Simulation summary

PBEsol predicts that La2Cu2O5 [Pbam] (-1.6% biaxial strain in the (100) plane) has a density of electronic states g(E) within roughly 0.4 eV on either side of the Fermi level of 0.251 states/eV per atom, a strain energy of 3.896 meV per atom and an average in-plane stress (tensile positive) of -3.081 GPa.

PBEsol predicts that ZrPd6Ga [Amm2] (remark: doubtful: it relaxed to a cell whose proportions differ from the given one's by over 8%) has a density of electronic states g(E) within roughly 0.4 eV on either side of the Fermi level of 0.491 states/eV per atom and a total-energy difference E − E(ordered P4/mmm) of 17.38 meV per atom.

WC gives ordered Sr₀.₅Ca₀.₅NbO₃ [Pmn2₁, #31] (+0.75% uniaxial strain along [010]) a density of electronic states g(E) within roughly 0.4 eV on either side of the Fermi level of 0.298 states/eV per atom.

LDA predicts that the titanium tungsten aluminum carbide TiW₂AlC₂ [P6₃/mmc, #194] has a density of electronic states g(E) within roughly 0.4 eV on either side of the Fermi level of 0.407 states/eV per atom.

HSE06 gives CrSnS2 [R-3m] (spins up-up-down) a density of electronic states g(E) within roughly 0.4 eV on either side of the Fermi level of 0.184 states/eV per atom, a spin polarisation in the vicinity of the Fermi level of 11.15 %, a maximum atom-resolved spin moment of 2.733 μ_B and an energy relative to the ferromagnetically initialized state of -1.944 meV per Cr atom.

r²SCAN+rVV10+SOC predicts that Sn₃VS₄Te₄ [P3m1, #156] has a density of electronic states g(E) within roughly 0.4 eV on either side of the Fermi level of 0.376 states/eV per atom, a maximum atom-resolved spin moment of 1.617 μ_B and a largest single-atom μ_orb (magnitude) of 0.062 μ_B.

r²SCAN predicts that the cobalt silicide Co₄Si [I4/m, #87] (spins ferromagnetic) has a density of electronic states g(E) within roughly 0.4 eV on either side of the Fermi level of 0.782 states/eV per atom, a spin polarisation in the vicinity of the Fermi level of -56.38 % and a maximum atom-resolved spin moment of 1.673 μ_B.

PBEsol gives Ruddlesden–Popper Cr₃Sr₄O₁₀ (+1.6% biaxial strain in the (001) plane) (remark: not the ground state) a density of electronic states g(E) within roughly 0.4 eV on either side of the Fermi level of 0.478 states/eV per atom, a spin polarisation in the vicinity of the Fermi level of 88.52 %, a maximum atom-resolved spin moment of 1.873 μ_B, a strain energy of 3.520 meV per atom and an average in-plane stress (tensile positive) of 2.542 GPa.

N12 gives WRh [Pmma] a density of electronic states g(E) within roughly 0.4 eV on either side of the Fermi level of 0.620 states/eV per atom.

MS0 gives intermetallic Mg₅Ag₆In [Immm, #71] a density of electronic states g(E) within roughly 0.4 eV on either side of the Fermi level of 0.255 states/eV per atom.

PBEsol gives the vanadium titanium niobium oxide VTi₂NbO₈ [Cmm2, #35] a density of electronic states g(E) within roughly 0.4 eV on either side of the Fermi level of 0.393 states/eV per atom, a spin polarisation in the vicinity of the Fermi level of 73.36 % and a maximum atom-resolved spin moment of 1.424 μ_B.

HSE06 gives intermetallic MnPd₄Ag [P-1, #2] a density of electronic states g(E) within roughly 0.4 eV on either side of the Fermi level of 0.343 states/eV per atom and a maximum atom-resolved spin moment of 4.469 μ_B.

HSE06 predicts that intermetallic TiRu₅CoAl₅ [I-4m2, #119] has a density of electronic states g(E) within roughly 0.4 eV on either side of the Fermi level of 0.426 states/eV per atom.

PBEsol predicts that CrCu₂GeSe₄ [Pmn2₁, #31] has a density of electronic states g(E) within roughly 0.4 eV on either side of the Fermi level of 0.445 states/eV per atom, a spin polarisation in the vicinity of the Fermi level of 72.06 % and a maximum atom-resolved spin moment of 3.456 μ_B.

r²SCAN gives Zr6FeCd5 [Immm] (on the lattice of Zr6FeZn5) a density of electronic states g(E) within roughly 0.4 eV on either side of the Fermi level of 0.548 states/eV per atom.

HSE12s predicts that Pd4In3 [R-3] (+1.5% uniaxial strain along [1-100]) has a density of electronic states g(E) within roughly 0.4 eV on either side of the Fermi level of 0.284 states/eV per atom.